Computed values

α-cristobalite SiO2(101) with 4.9 F per nm², then modified (O replaced by 2 F: 0.6 per nm²), recoil ejection of SiF2 from the surface, 1.63 nm² cell, 0 K, initial velocity along the outward normal given to the whole SiF2 unit, which is anchored by 2 Si-O bonds and whose Si sits 1.00 Å below the top atom by r2SCAN -> mean Si-O bond length between it and the substrate before the kick 1.60 Å, mean silicon-fluorine bond length within the group before the kick 1.58 Å, total Bader charge of the group before recoil 1.61 e, net Bader charge of the kicked silicon atom prior to recoil 3.26 e, mean Bader charge on the bonded O neighbors before the kick -1.62 e